First-principles data

MoO2Cl2 adsorbed on a full inhibitor layer of bis(dimethylamino)dimethylsilane (bound by SiMe2(NMe2)2 + H* → SiC4H12N* + C2H7N; 1.7 per nm²) on amorphous HfO2 with 6.7 OH per nm² (1.19 nm² cell) was studied in transition-state theory on rev-vdW-DF2//r²SCAN+rVV10 (remark: not checked against measurements; one patch of a glass that a learned potential made; with estimated vibrations), where its Arrhenius activation energy of molecular desorption at 400 °C equals 1.30 eV, its log10[k$_{des}$,mol (s⁻¹)] at 250 °C equals 5.4, its log10[k$_{des}$,mol (s⁻¹)] at 400 °C equals 8.2 and its log10[k$_{des}$,mol (s⁻¹)] at 550 °C equals 9.9.
Within transition-state theory on optB88-vdW//r²SCAN+rVV10, tricarbonyl(trimethylenemethane)ruthenium adsorbed on a full inhibitor layer of pentanenitrile (bound by BuCN → C5H8N* + ½ H2; 2.8 per nm²), less one molecule per cell, on clean TiN(100) (supercell area of 1.78 nm²) (remark: not checked against measurements; with estimated vibrations) is found to have an Arrhenius activation energy of molecular desorption at 250 °C of 1.27 eV, a log10[k$_{des}$,mol (s⁻¹)] at 150 °C of 4.6, a log10[k$_{des}$,mol (s⁻¹)] at 250 °C of 7.5 and a log10[k$_{des}$,mol (s⁻¹)] at 350 °C of 9.4.
Methoxo(methyl)bis(methylcyclopentadienyl)hafnium adsorbed on amorphous InGaZnO$_{4}$ surface with an OH density of 6.9 nm⁻² (supercell area of 1.16 nm²) was studied in transition-state theory on optB88-vdW//r²SCAN+rVV10 (remark: not checked against measurements; one patch of a glass that a learned potential made; the slab has a lower form), where its Arrhenius activation energy of molecular desorption at 250 °C equals 1.60 eV, its log10[k$_{des}$,mol (s⁻¹)] at 150 °C equals 3.1, its log10[k$_{des}$,mol (s⁻¹)] at 250 °C equals 6.8, its log10[k$_{des}$,mol (s⁻¹)] at 350 °C equals 9.2 and its log10[k$_{des}$,mol (s⁻¹)] at 450 °C equals 11.0.
Within transition-state theory on rev-vdW-DF2//r²SCAN+rVV10, triisobutylaluminium adsorbed on a full inhibitor layer of aniline (bound by aniline → C6H6N* + ½ H2; 2.6 per nm²), less one molecule per cell, on clean (110) surface of molybdenum (supercell area of 1.54 nm²) (remark: not checked against measurements; with estimated vibrations) is found to have an Arrhenius activation energy of molecular desorption at 250 °C of 1.48 eV, a log10[k$_{des}$,mol (s⁻¹)] at 150 °C of 1.8, a log10[k$_{des}$,mol (s⁻¹)] at 250 °C of 5.2 and a log10[k$_{des}$,mol (s⁻¹)] at 350 °C of 7.5.